First-principles data

| formula | symmetry | system | method | remark | migration barrier (in all three dimensions) [eV] | top of the highest hop in which the guest moves (above the lowest guest-vacancy pair) [eV] |
|---|---|---|---|---|---|---|
| NbC | Fm-3m | vacancy-mediated migration of Hf, on the Nb sublattice, in a pair with one Nb vacancy | r2SCAN meta-GGA | not checked against measurements; activation energies built on it missed their lab check | 5.18 | 5.18 |
| ZrC | Fm-3m | vacancy-mediated migration of Y, on the Zr sublattice, in a pair with one Zr vacancy | PBEsol on r2SCAN geometries | not checked against measurements; a lower path may be missing; activation energies built on it missed their lab check | 4.95 | 3.54 |